Computed values

formula & symmetry & system & functional & remark & result \\
\hline
AgCuAu2Sn2(110) slab & Cmme & 10.6 Å thick layer & HISS & doubtful: it includes the strain energy of another functional's geometry & surface energy σ 0.67 J m-2 \\
PbSnSe2(11-20) slab & R-3m & 8.5 Å thick layer & HSE & - & EA 3.44 eV \\
HfMoO4 & I41/amd & neutral xenon interstitial, 24-atom simulation cell & TASK & - & total magnetization of the cell 6.002 μB; highest spin moment of any atom 1.740 μB \\
MgBiS2Br(100) slab & C2/m & 18.9 Å thick layer & HISS & - & theoretical direct band gap 2.351 eV \\